Simulation summary

r2SCAN+rVV10 predicts that MoCl5 adsorbed on a full inhibitor layer of methanesulfonic acid (bound by MeSO3H + OH* → CH3SO3* + H2O; 3.6 per nm²) on amorphous Al2O3 with 7.2 OH/nm² (A = 1.11 nm² per cell) (remark: one patch of a glass that a learned potential made; the slab has a lower form) has a shortest distance from the molecule's Cl to the surface's H of 2.12 Å, a shortest distance from the molecule's Mo to an inhibitor's O of 2.11 Å, a height of the precursor's Mo above the undisturbed layer's top heavy atom of 0.6 Å and a net Bader charge of the adsorbed molecule of -0.11 e. r2SCAN+rVV10 predicts that MoCl5 adsorbed on a full inhibitor layer of pivalic acid (bound by tBuCOOH + NH2* → C5H9O2* + NH3; 3.4 per nm²), less one molecule per cell, on a-Si3N4 with 4.3 NH2/nm² and 4.3 NH/nm² (A = 1.16 nm² per cell) (remark: one patch of a glass that a learned potential made; the slab has a lower form) has a shortest distance from the molecule's Cl to the surface's H of 2.30 Å, a shortest distance from the molecule's Mo to an inhibitor's O of 2.09 Å, a height of the precursor's Mo above the undisturbed layer's top heavy atom of -0.9 Å and a net Bader charge of the adsorbed molecule of -0.17 e. r2SCAN+rVV10 gives MoO2Cl2 adsorbed on a full inhibitor layer of (dimethylamino)trimethylsilane (bound by SiMe3(NMe2) + H* → SiC3H9* + C2H7N; 3.9 per nm²), less one molecule per cell, on amorphous Ta2O5 with 4.7 OH per nm² (1.27 nm² cell) (remark: one patch of a glass that a learned potential made; the slab has a lower form) a shortest distance from the molecule's Cl to the surface's H of 2.55 Å, a shortest distance from the molecule's O to the surface's H of 1.73 Å, a shortest distance from the molecule's Mo to the surface's O of 2.16 Å, a height of the precursor's Mo above the undisturbed layer's top heavy atom of -0.1 Å and a net Bader charge of the adsorbed molecule of -0.14 e. r2SCAN+rVV10 gives HfCl4 adsorbed on a full inhibitor layer of bis(dimethylamino)dimethylsilane (bound by SiMe2(NMe2)2 + H* → SiC4H12N* + C2H7N; 1.7 per nm²), less one molecule per cell, on amorphous HfO2 with 6.7 OH/nm² (A = 1.19 nm² per cell) (remark: one patch of a glass that a learned potential made) a shortest distance from the molecule's Cl to the surface's H of 2.21 Å, a shortest distance from the molecule's Hf to the surface's O of 1.96 Å, a height of the precursor's Hf above the undisturbed layer's top heavy atom of -3.1 Å and a net Bader charge of the adsorbed molecule of -0.22 e.